First-principles data

MnNi3Ga2 (space group P-3m1) by SevenNet-0 (machine-learned potential) -> Voigt–Reuss–Hill shear modulus 31.44 GPa, Young's modulus (Voigt–Reuss–Hill average) 87.95 GPa, elastic stiffness c11 210.4 GPa, elastic stiffness c12 136.6 GPa, elastic stiffness c13 91.60 GPa, elastic stiffness c33 242.7 GPa
CdK2SiTe4 (space group I-42m, tetragonal) by PBEsol -> Voigt–Reuss–Hill shear modulus 10.29 GPa, Young's modulus (Voigt–Reuss–Hill average) 26.29 GPa, elastic stiffness c11 31.77 GPa, elastic stiffness c12 13.16 GPa, elastic stiffness c13 9.26 GPa
NiWTi2 (space group P4/mmm, tetragonal) by PET-OMat-S (machine-learned potential) -> Voigt–Reuss–Hill shear modulus 52.06 GPa, Young's modulus (Voigt–Reuss–Hill average) 141.2 GPa, elastic stiffness c11 231.6 GPa, elastic stiffness c12 166.2 GPa, elastic stiffness c13 108.9 GPa, elastic stiffness c33 247.2 GPa
Ta3Mo2 (space group I4/mmm) by PET-OMat-S (machine-learned potential) -> Voigt–Reuss–Hill shear modulus 55.95 GPa, Young's modulus (Voigt–Reuss–Hill average) 154.4 GPa, elastic stiffness c11 328.4 GPa, elastic stiffness c12 156.5 GPa, elastic stiffness c13 158.4 GPa, elastic stiffness c33 328.0 GPa